Calculated properties

- zinc-blende BN, Mn dopant on a B site, charge -1, spin 5/2, about Td symmetry, nucleus: B with 4 N at 1.50 to 1.59 Å, 2.6 Å from the atom with the most spin, mean of 12 alike: PBEsol on HSE06 geometries a_iso(¹¹B) 2.48 MHz, A_dip(¹¹B) (A∥ = A_iso + 2A_dip) 1.20 MHz, C_Q(¹¹B) -0.52 MHz, atomic spin population (Voronoi partitioning) 0.024 electrons